First-principles data

| compound | case | theory | remark | electron effective mass from the plasma frequency [m_0] | unscreened Drude plasma energy [eV] |
|---|---|---|---|---|---|
| tungsten-doped anatase TiO₂ (I41/amd), 3.12% Ti-site substitution, 9.1×10²⁰ cm⁻³ | neutral dopants arranged periodically, fixed undoped r2SCAN cell, without spin-orbit interaction | LAK on r²SCAN geometries | the same calculation in HSE06 missed its lab check; the band is ill-defined at some k-points | 1.14 | 1.49 |
| F-43m BAs with [Si_B] = 2.3×10²¹ cm⁻³ (6.25% of B sites) | neutral dopants arranged periodically, fixed undoped r2SCAN cell, without spin-orbit interaction | HSE06 on r²SCAN geometries | this method missed its lab check | 0.389 | 2.85 |
| Zn₂SnO₄ (P₄₁₂₂) with Ti replacing 6.25% of the Zn atoms, i.e. 1.5×10²¹ Ti atoms per cm³ | periodically repeated neutral dopants, site with 6 O neighbors and point symmetry 2, r2SCAN lattice constants of the pristine host, no SOC | LAK on r²SCAN geometries | the same calculation in HSE06 missed its lab check | 0.491 | 2.08 |